Calculated properties

[GGA-PBEsol] Mn2FeSSe2 (P3m1): net magnetic moment = 1.7 μB per atom
[r2SCAN+rVV10] Cr2PBr2I (Pmm2), ferromagnetic configuration: net magnetic moment = 1.0 μB per atom
[GGA-PBEsol] Fe2CoPd (Pmmm): net magnetic moment = 1.8 μB per atom
[GGA-PBEsol] Fe2CoPd5 (P4/mmm): net magnetic moment = 1.2 μB per atom
[GGA-PBEsol] β-cobalt: net magnetic moment = 1.6 μB per atom [observed: saturation moment per atom = 1.7 μB (fcc, approximate value)]
[GGA-PBEsol] B20 manganese monosilicide, (001) biaxial strain, ε = -0.8%: net magnetic moment = 0.4 μB per atom [observed: unstrained MnSi (P213): saturation moment per atom = 0.2 μB (magnetization measurement)]
[GGA-PBEsol] CuTlF4 (Cmmm), pressurized to 1 GPa: net magnetic moment = 0.1 μB per atom
[GGA-PBE] ZrCo3B2 (R-3m): net magnetic moment = 0.0 μB per atom
[HSE03] rutile-type vanadium(II) fluoride, (001) biaxial strain, ε = +1%: net magnetic moment = 1.0 μB per atom
[GGA-PBEsol] Sc2V (P-6m2): net magnetic moment = 0.2 μB per atom
[GGA-PBE] cobalt chromite (F-43m): net magnetic moment = 0.9 μB per atom [observed: CoCr2O4 (spinel, Fd-3m): saturation moment per atom = 0.0257 μB (4 K)]
[GGA-PBE] BaNiF4 (Cmc21): net magnetic moment = 0.3 μB per atom
[WC] MnPtNi6 (P4/mmm): net magnetic moment = 0.9 μB per atom
[PBE+U] KNi2F7 (Cmmm): net magnetic moment = 0.0 μB per atom
[GGA-PBEsol] gamma′-trinickel aluminide: net magnetic moment = 0.2 μB per atom [observed: saturation moment per atom = 0.0563 μB (magnetization measurement)]
[GGA-PBEsol] MgVO3 (Cmcm): net magnetic moment = 0.2 μB per atom
[LDA] V4GaS8 (F-43m), +2.4% [001] uniaxial strain: net magnetic moment = 0.4 μB per atom [observed: unstrained V4GaS8 (F-43m): saturation moment per atom = 0.062 μB]
[LDA] Ti2VS2Se4 (P3m1), +1.5% [1-100] uniaxial strain: net magnetic moment = 0.1 μB per atom
[GGA-PBE] ordered MnSe0.5Te0.5 (P-6m2), +1.6% biaxial (0001) strain at constant perpendicular cell length: net magnetic moment = 0.0 μB per atom
[GGA-PBEsol] PtPdNi2 (C2/m), +2% uniaxial strain along [100]: net magnetic moment = 0.5 μB per atom
[LDA] ErZnPb (F-43m), (001) biaxial strain, ε = +3% (remark: not the ground state): net magnetic moment = 0.7 μB per atom
[r²SCAN] Ta3Mn3Sb2 (Pmm2): net magnetic moment = 1.0 μB per atom
[optB88-vdW] CsCl-type iron rhodium: net magnetic moment = 2.1 μB per atom [observed: saturation moment per atom = 1.85 μB (CsCl-type, polycrystal, 52.0 at.% Rh; high-temperature ferromagnetic phase, extrapolated to 0 K, magnetization)]
[GGA-PBE] FeSn2 (Fmmm): net magnetic moment = 0.0 μB per atom